{"compound": "one additional S atom incorporated in an amorphous TiSi matrix", "system": "single model, transition state limiting the easiest long-range path, neighbours Si (2.20 Å), Ti (2.25 Å), Ti (2.32 Å), Ti (2.33 Å), ZPE not included", "method": "r2SCAN", "remark": "not checked against measurements; one hop may have a higher saddle; an unconverged hop may be higher; for H in metallic glasses such barriers are mostly above the measured ones; a learned potential made the glass", "activation energy of permeation (per atom, from triplet S2 gas) [eV]": 0.65}
{"compound": "reaction of SiH2(OH)-H with F⁻ in water that breaks the Si–H bond", "system": "with 3 extra explicit water molecules and 1 M etchant, via an associative route", "method": "PBE0-D3(BJ)/SMD//B3LYP-D4", "remark": "this method missed its lab check", "Gibbs energy barrier at 25 °C (largest rise from the reactants or any minimum reached first) [kJ/mol]": 86.5, "log10 of the Eyring rate per bond in s⁻¹ (25 °C, 1 mol/L of etchant)": -2.4}
{"compound": "Si–N bond cleavage in Si(NH2)(OH)2-NHSiH3 (a silicon nitride cluster model) by OH⁻ with N(CH3)4⁺ in aqueous solution", "system": "associative mechanism, 3 additional explicit waters, preformed etchant complex at 1 mol/L", "method": "r2SCAN-D4/SMD//B3LYP-D4", "remark": "this method missed its lab check; probably overstates the barrier, as another protonated group would leave first; ωB97M-V's Si-N barriers are far below those from measured etch rates", "Gibbs energy barrier at 25 °C (largest rise from the reactants or any minimum reached first) [kJ/mol]": 54.5, "log10 of the Eyring rate per bond in s⁻¹ (25 °C, 1 mol/L of preassociated etchant)": 3.2}
{"compound": "bare wurtzite ZnO(10-10)", "system": "ordered monolayer of the carboxylic acid C13H23F3O2 (R-COOH → RCOO* + H*, R = 12,12,12-trifluorododecyl, H* on a surface anion), Γ = 3.98 molecules nm⁻², 2/cell", "method": "rev-vdW-DF2", "number of gauche bonds in the tails [per cell]": 0, "mean number of bonds to the surface [per molecule]": 1.5, "mean bond length from the molecule's O to the surface's Zn [Å]": 2.02}
{"compound": "Cu interstitial near the amorphous Al2O3/amorphous InGaZnO4 interface", "system": "1.2 Å from interface 1 in a-InGaZnO4, bonded to 4 O for q = +3 and to 3 O for q = +1", "method": "TASK", "remark": "one site in one model; one charge is only metastable; the glass itself may hold the carrier; not converged with the cell's size", "transition level above valence band of amorphous InGaZnO4 (+3/+2) [eV]": -0.64}
{"compound": "Pb at the coincidence interface of Mo(001) with TiN(001)", "system": "substituting on the most open Mo site, one solute atom per 0.79 nm², matched at 8:9 surface cells, rotated by 45°, TiN strained by -0.7% and -0.7%", "method": "r2SCAN", "remark": "not checked against measurements; an idealized interface, with no sites tried inside the TiN", "segregation energy from a substitutional site in bulk Mo (negative if bound) [eV]": -0.69}
{"compound": "Re on W's site beside an adatom of H in free-standing monolayer 2H-WSe2", "method": "dielectric-dependent range-separated hybrid r2SCAN", "remark": "the same atoms are lower as another defect; a charge is only barely stable; such values missed their lab check", "transition level above valence band (+2/+1) [eV]": 0.12, "transition level below conduction band (+2/+1) [eV]": 2.46, "transition level relative to the vacuum level (+2/+1) [eV]": -5.65}
{"compound": "SiCl2CH3* → CH3* + SiCl2* on Co/Si-terminated CoSi2(110)", "method": "harmonic transition-state theory on r2SCAN+rVV10//rev-vdW-DF2", "remark": "the same calculation in rev-vdW-DF2 missed its lab check on barriers", "log10 of the forward rate constant in s⁻¹ (200 °C)": 2.2, "log10 of the forward rate constant in s⁻¹ (300 °C)": 4.0, "log10 of the forward rate constant in s⁻¹ (400 °C)": 5.2, "log10 of the backward rate constant in s⁻¹ (300 °C, per site at unit coverages)": 6.6}
{"compound": "reaction Ru(Me-amd)2(CO)2* → Ru(Me-amd)2(CO)* + CO* on Ru(10-15) precovered with 5.9 CH3 per nm²", "system": "1.69 nm² cell, Me-amd: N,N'-dimethylacetamidinate", "method": "rev-vdW-DF2", "remark": "this method missed its lab check on clean surfaces' barriers; the saddle has no imaginary mode on a rigid slab; the layer rearranges into a higher form than its reference, and a lower one may exist; the search may have missed a lower arrangement of the layer", "energy of the transition state relative to the gas-phase reactant [eV]": -1.59, "energy of the transition state less that on the clean surface, both relative to the gas [eV]": 3.63}
{"compound": "4H-SiC", "system": "Al replacing C, 4H host, Al at a hexagonal C site (off-site relaxed, interstitial + vacancy-like), charge +3, 2 unpaired electrons, without free-carrier scattering, averaged over all directions", "method": "PBEsol (partly with r2SCAN force constants) + T-matrix and Boltzmann transport", "remark": "the same calculation in r2SCAN missed its lab check on dopants that give free carriers; the defect's scattering is probably a little low; leaves out scattering by the defect's spin or reorientation; rough, as it's largely extrapolated to long waves; from a small supercell, whose images affect the defect strongly", "lattice thermal conductivity at 300 K (1e21 defects/cm³) [W/(m K)]": 43.0}
{"compound": "amorphous Ga-Zn oxide (Ga:Zn = 1:2)", "system": "O atom (bonded to 3 Ga; 2.32 Å from the defect) at an O vacancy holding two H (charge 0; as two H on metals; the missing O was bonded to 2 Ga and 1 Zn; nearest metals Zn at 1.7 Å, Ga at 2.3 Å, Ga at 2.3 Å, Zn at 3.4 Å and Ga at 3.4 Å)", "method": "HSE06 on r2SCAN geometries", "remark": "such values missed their lab check; a learned potential made the glass", "quadrupole coupling C_Q of ¹⁷O [MHz]": 5.27}
{"compound": "pristine rutile SnO2(110) after substitution of 2 Br for each of 7.0 O/nm²", "system": "surface area of 1.29 nm² per cell", "method": "HSE06//r2SCAN+rVV10", "remark": "a rebuilt layer, which a real surface needn't reach; sensitive to the slab's thickness", "highest occupied level of the slab's upper half (relative to vacuum) [eV]": -7.78, "lowest unoccupied level of the slab's upper half (relative to vacuum) [eV]": -5.42}
{"compound": "formation of [RhH(acac)Br] from [Rh(acac)] and HBr by gas-phase oxidative addition", "system": "acac: acetylacetonate", "method": "ωB97X-D3(BJ)", "Br-H distance (broken bond, in the product) [Å]": 2.79, "Br-H Mayer bond order (broken bond, in the product)": 0.03, "Rh-Br distance (new bond in the product) [Å]": 2.38, "Rh-Br Mayer bond order (new bond in the product)": 0.96, "Rh-H distance (new bond in the product) [Å]": 1.49, "Rh-H Mayer bond order (new bond in the product)": 0.96}
{"compound": "GaN(0001), with H on three in four of the top Ga atoms", "system": "recoil ejection of N from the surface, 1.05 nm² slab at 0 K, N launched at 11.93 eV along the outward normal from 2.31 Å below the top atom, 4 bonds to substrate Ga, single run", "method": "r2SCAN molecular dynamics", "greatest force pulling the N back [eV/Å]": 5.86, "rise of the N at the greatest force [Å]": 1.60, "angle of its flight from the normal (as the N comes clear) [degrees]": 49, "kinetic energy of its lateral motion (as the N comes clear) [eV]": 0.47, "kinetic energy of the slab (as the N comes clear) [eV]": 2.29, "largest displacement in the slab (as the N comes clear) [Å]": 0.64}
{"compound": "tetragonal MoSi2(110) (Mo/Si-terminated) with B in a subsurface interstitial site", "system": "energetically most favourable site up to 2.15 Å into the slab, at 1.9 B atoms per square nanometre", "method": "rev-vdW-DF2", "remark": "metastable, as a structure with a displaced host atom lies lower", "largest displacement of a host atom [Å]": 0.56, "strain energy of the host lattice [eV]": 1.47}
{"compound": "Ru-site Bi in amorphous Ru80P20", "system": "mean across local environments, one per site", "method": "RPBE on r2SCAN geometries", "remark": "not checked against measurements; a learned potential made the glass; some hops differ from the host atom's; sites were chosen for an easy hop of the host's atom", "binding energy to a neighbouring Ru vacancy (positive if they attract) [eV]": 0.91}
{"compound": "BaF2", "space_group": "No. 225", "system": "cubic fluorite, shear plane (001), shear direction [100], all other σ_ij = 0", "method": "r2SCAN", "true shear stress (at 1.4% shear strain) [GPa]": 0.36, "true shear stress (at 3.5% shear strain) [GPa]": 0.91, "true shear stress (at 7% shear strain) [GPa]": 1.82, "true shear stress (at 10.5% shear strain) [GPa]": 2.74, "true shear stress (at 14% shear strain) [GPa]": 3.65, "true shear stress (at 17.5% shear strain) [GPa]": 4.54}
{"compound": "a-In–Ga–Zn–O with cation ratio In:Ga:Zn = 1:4:1", "system": "Zn atom (neighbours O at 1.92, 1.99 and 2.00 Å; H at 1.78 Å; nearest metal In at 2.90 Å; 1.78 Å from the defect) at interstitial H (charge -1; as H on metal; nearest metals Zn at 1.8 Å, In at 1.9 Å, Ga at 2.9 Å, Zn at 2.9 Å and In at 3.1 Å)", "method": "r2SCAN", "remark": "such values missed their lab check; a learned potential made the glass; usually not the lowest form at this charge", "quadrupole coupling C_Q of ⁶⁷Zn [MHz]": 30.3, "field-gradient asymmetry η": 0.28}
{"compound": "Cu(CH3CH(CH2)CH3)* → Cu* + CH3CH(CH2)CH3* at the Al/Cu-terminated η2-CuAl(001) surface, with axes labelled so that b < c < a", "method": "optB88-vdW//rev-vdW-DF2", "remark": "the same calculation in rev-vdW-DF2 missed its lab check", "activation barrier from the adsorbed reactant [eV]": 0.62}
{"compound": "monoclinic ZrO2", "system": "interstitial O, total spin moment of 0 μB in the +2 charge state and 1 μB in the +1 charge state", "method": "HSE06", "remark": "one charge is never the lowest (negative U)", "transition level above valence band (+2/+1) [eV]": 1.03, "transition level below conduction band (+2/+1) [eV]": 4.26}
{"compound": "surface reaction SiH2Cl2* → SiH2Cl* + Cl* on the silicon-terminated (111) face of C54-phase TiSi2 at an initial CH3CH(CH3)O coverage of 4.4 per nm²", "system": "in-plane cell area 1.36 nm²", "method": "RPBE//rev-vdW-DF2", "remark": "the layer has a lower arrangement that the search missed; the surface itself rearranges; counts from the reactant's rearranged layer; the top may be too high, as its layer is in a higher form than the reactant's; the search may have missed a lower arrangement of the layer; getting through the layer probably has a higher barrier; it binds differently on the clean surface; the clean surface's value is doubtful", "energy of the transition state less that on the clean surface, both relative to the gas [eV]": 1.99}
{"compound": "one additional Ar atom incorporated in an amorphous TiN matrix", "system": "averaged over supercells, no ZPE correction", "method": "r2SCAN", "remark": "not checked against measurements; leaves out a cell with no converged saddle; for H in metallic glasses such barriers are mostly above the measured ones; a learned potential made the glass", "activation energy of permeation (per atom, from Ar gas) [eV]": 7.55}
{"compound": "Si-site-doped SiGe (F-43m) with 7.3×10²⁰ Cd atoms per cm³ (3.12% of that sublattice)", "system": "ordered alloy, neutral dopants in a periodic supercell, undoped r2SCAN lattice parameters, without SOC", "method": "TASK on r2SCAN geometries", "remark": "not checked against measurements; its carriers are neither clearly free nor bound", "magnetic moment per dopant [μB]": 0.20, "magnetic moment on Cd [μB]": 0.02, "magnetic moment on Cd's neighbors [μB]": 0.05}
{"compound": "gas-phase dissociation MoCl2(NCMe)2⁺ → MoCl(NCMe)2 + Cl⁺", "system": "NCMe: acetonitrile", "method": "ωB97M-V//ωB97X-D3(BJ)", "remark": "not checked against measurements; far from the other functionals", "dissociation energy at 0 K [eV]": 10.03}